Simulation summary

Q: What does r2SCAN+rVV10 give for one triplet O2 molecule in amorphous Na2Si2O5 (at one cell's bottleneck, in a ring of 1 Na, 5 Si and 6 O atoms, centred 1.99 Å from the nearest atom of the undisturbed glass, closest contact O to Na 2.40 Å) (remark: not checked against measurements; a learned potential made the glass; bonds of the glass change; the search can miss sites where the gas takes an electron or reacts)?
A: The energy barrier for permeation from the gas phase to the highest saddle point on the most favourable path through the glass is 1.20 eV, the activation energy for diffusion, from the most stable site to the top of the easiest path through the glass is 1.33 eV and the zero-point energy (ZPE) correction to the energy barrier for permeation is 0.05 eV.

Task: estimate the r2SCAN on r2SCAN+rVV10 geometries result for one Kr atom in amorphous-phase Sc2O3 (at one cell's bottleneck, in a ring of 5 Sc and 5 O atoms, centred 1.99 Å from the nearest atom of the undisturbed glass, closest contact Kr to O 2.43 Å) (remark: not checked against measurements; a learned potential made the glass; bonds of the glass change; a lower path may be missing).
Answer: energy barrier for permeation from the gas phase to the highest saddle point on the most favourable path through the glass 6.01 eV and activation energy for diffusion, from the most stable site to the top of the easiest path through the glass 2.95 eV

Task: estimate the r2SCAN on r2SCAN+rVV10 geometries result for one Kr atom in amorphous-phase SnO2 (at the limiting aperture of a single model cell, centered 1.55 Å from the closest atom of the undeformed glass, with a nearest contact of 2.51 Å from diffusant Kr to network O) (remark: not checked against measurements; a learned potential made the glass; bonds of the glass change; what the saddle joins is unconfirmed; one of the path's saddles is unconfirmed, so the barrier may be too low; a lower path may be missing; the top is approximate, as no saddle converged).
Answer: energy barrier for permeation from the gas phase to the highest saddle point on the most favourable path through the glass 7.02 eV and activation energy for diffusion, from the most stable site to the top of the easiest path through the glass 3.53 eV

Task: estimate the r2SCAN on r2SCAN+rVV10 geometries result for one Ar atom in amorphous Y2Si2O7 (at one cell's bottleneck, in a ring of 2 Y, 3 Si and 5 O atoms, centred 1.68 Å from the nearest atom of the undisturbed glass, closest contact Ar to O 2.43 Å) (remark: not checked against measurements; a learned potential made the glass).
Answer: energy barrier for permeation from the gas phase to the highest saddle point on the most favourable path through the glass 3.25 eV and activation energy for diffusion, from the most stable site to the top of the easiest path through the glass 2.54 eV

Task: estimate the r2SCAN+rVV10 result for one Ne atom in amorphous-phase La2Si2O7 (at one cell's bottleneck, in a ring of 4 La and 4 O atoms, centred 1.61 Å from the nearest atom of the undisturbed glass, closest contact Ne to O 2.23 Å) (remark: not checked against measurements; a learned potential made the glass; bonds of the glass change).
Answer: energy barrier for permeation from the gas phase to the highest saddle point on the most favourable path through the glass 1.38 eV, activation energy for diffusion, from the most stable site to the top of the easiest path through the glass 1.26 eV and zero-point energy (ZPE) correction to the energy barrier for permeation 0.04 eV

Task: estimate the PBE0-D3(BJ) on r2SCAN+rVV10 geometries result for one NH3 molecule in silicon-rich a-SiN:H ([H] = 13 at.%, cell composition Si52N56H16) (at one cell's bottleneck, in a ring of 8 Si and 7 N atoms, centred 1.47 Å from the nearest atom of the undisturbed glass, closest contact H to H 1.57 Å) (remark: not checked against measurements; the glass is a bond-switching model; for the intact gas, which may also react with the glass; one of the path's saddles is unconfirmed, so the barrier may be too low; a lower path may be missing).
Answer: energy barrier for permeation from the gas phase to the highest saddle point on the most favourable path through the glass 2.90 eV and activation energy for diffusion, from the most stable site to the top of the easiest path through the glass 3.55 eV

Q: What does r2SCAN on r2SCAN+rVV10 geometries give for one N2 molecule in amorphous GeSe2 (at one cell's bottleneck, centred 2.02 Å from the nearest atom of the undisturbed glass, closest contact N to Se 3.01 Å) (remark: not checked against measurements; a learned potential made the glass)?
A: The energy barrier for permeation from the gas phase to the highest saddle point on the most favourable path through the glass is 0.90 eV and the activation energy for diffusion, from the most stable site to the top of the easiest path through the glass is 0.81 eV.

Q: What does PBE0-D3(BJ) on r2SCAN+rVV10 geometries give for one H2 molecule in amorphous CaMgSi2O6 (at one cell's bottleneck, in a ring of 2 Mg, 3 Si and 5 O atoms, centred 2.01 Å from the nearest atom of the undisturbed glass, closest contact H to O 2.16 Å) (remark: not checked against measurements; a learned potential made the glass; one of the path's saddles is unconfirmed, so the barrier may be too low)?
A: The energy barrier for permeation from the gas phase to the highest saddle point on the most favourable path through the glass is 0.72 eV and the activation energy for diffusion, from the most stable site to the top of the easiest path through the glass is 0.83 eV.

Task: estimate the r2SCAN on r2SCAN+rVV10 geometries result for one Xe atom in amorphous-phase TiSi2O6 (at one cell's bottleneck, in a ring of 2 Ti, 4 Si and 6 O atoms, centred 1.86 Å from the nearest atom of the undisturbed glass, closest contact Xe to O 2.79 Å) (remark: not checked against measurements; a learned potential made the glass).
Answer: energy barrier for permeation from the gas phase to the highest saddle point on the most favourable path through the glass 3.65 eV and activation energy for diffusion, from the most stable site to the top of the easiest path through the glass 3.46 eV

Task: estimate the rev-vdW-DF2 on r2SCAN+rVV10 geometries result for one Ne atom in amorphous-phase LaAlO3 (at one cell's bottleneck, in a ring of 1 Al, 3 La and 4 O atoms, centred 1.43 Å from the nearest atom of the undisturbed glass, closest contact Ne to O 2.36 Å) (remark: not checked against measurements; a learned potential made the glass; bonds of the glass change; the top is approximate, as no saddle converged).
Answer: energy barrier for permeation from the gas phase to the highest saddle point on the most favourable path through the glass 2.33 eV and activation energy for diffusion, from the most stable site to the top of the easiest path through the glass 2.03 eV

Q: What does rev-vdW-DF2 on r2SCAN+rVV10 geometries give for one Ne atom in amorphous Ga2O3 (at one cell's bottleneck, in a ring of 4 Ga and 4 O atoms, centred 2.03 Å from the nearest atom of the undisturbed glass, closest contact Ne to O 2.20 Å) (remark: not checked against measurements; a learned potential made the glass)?
A: The energy barrier for permeation from the gas phase to the highest saddle point on the most favourable path through the glass is 2.38 eV and the activation energy for diffusion, from the most stable site to the top of the easiest path through the glass is 1.84 eV.

Task: estimate the PBE0-D3(BJ) on r2SCAN+rVV10 geometries result for one triplet O2 molecule in amorphous HfAl2O5 (at one cell's bottleneck, in a ring of 3 Al, 2 Hf and 5 O atoms, centred 1.55 Å from the nearest atom of the undisturbed glass, closest contact O to Al 2.09 Å) (remark: not checked against measurements; a learned potential made the glass; bonds of the glass change; the search can miss sites where the gas takes an electron or reacts; for the intact gas, which may also react with the glass; the gas is partly an ion, which semilocal DFT favours; the barrier is only a lower bound for its path; a lower path may be missing).
Answer: energy barrier for permeation from the gas phase to the highest saddle point on the most favourable path through the glass 3.97 eV and activation energy for diffusion, from the most stable site to the top of the easiest path through the glass 2.93 eV